Simulation summary

Crystal; Space group; Theory; Remark; Magnetic moment [μB/atom]
LuFe4Si2; P42/mnm; r²SCAN; -; 1.3
BiSbF6; P1; PBE0; -; 0.0
AgReN2; P63/mmc; r²SCAN; -; 0.0
ordered ScGa0.5Al0.5; Cmcm, No. 63; r²SCAN; the magnetic order is undecided; 0.1
ThPb2O4; I4/mmm, No. 139; r2SCAN+rVV10; -; 0.0
HfZnN2; P3m1, No. 156; GGA-PBE; -; 0.0
InAuLu; F-43m, No. 216; r²SCAN; -; 0.0
SnHgK2As2; Ibam, No. 72; HSEsol; -; 0.0
PdSiBr7; P-1, No. 2; r²SCAN; the magnetic order is undecided; 0.1
Gd2Ni; Pnma; GGA-PBE; -; 0.0
calcium manganese oxide (CaMnO3); Imma, No. 74; r2SCAN+U; -; 0.0
Lu2ThWO8; I-4; r²SCAN; -; 0.0
Bi2InTe3Cl3; P31m; r2SCAN+rVV10; -; 0.0
β-iron(III) oxyhydroxide; I4/m, No. 87; r2SCAN+U; -; 0.0
V3ScKO5; Pm, No. 6; r2SCAN+U; -; 0.0
spinel Cr2LiO4; -; r²SCAN; -; 0.7
PtCr3N; Pm-3m, No. 221; GGA-PBE; -; 0.2
double perovskite ReCrCa2O6; -; r²SCAN; -; 0.1
3R-tantalum carbosulfide; -; r²SCAN; -; 0.0
BiCs2F5; I4mm, No. 107; r²SCAN; -; 0.0
PH3Cl2; R3m, No. 160; r2SCAN+D4; -; 0.0
MnLaSbN; P4/nmm, No. 129; r2SCAN+rVV10; -; 0.0
MoVTlBr6; Cm, No. 8; r2SCAN+U+rVV10; -; 0.0
CdKSbTe2S; Cmc2_1, No. 36; r²SCAN; -; 0.0